monoclinic P21/c HfO2 with 3.12% anion-site N doping and 1.56% of O sites vacant for charge compensation, epitaxially constrained to the polar phase's +2% biaxially strained (001) plane, in its own most stable orientation, Hf32O61N2 cell by LDA (remark: not checked against measurements) → orientationally averaged static dielectric constant, clamped cell 17.4, εzz(0) at fixed strain, z along the film normal, long and twofold axes perpendicular to z 19.4, mean optical dielectric constant 5.05, smallest eigenvalue of the static εr tensor at zero strain change 14.9, middle eigenvalue of the static dielectric tensor at fixed strain 17.8, maximum principal value of the clamped static dielectric tensor (constant strain) 19.4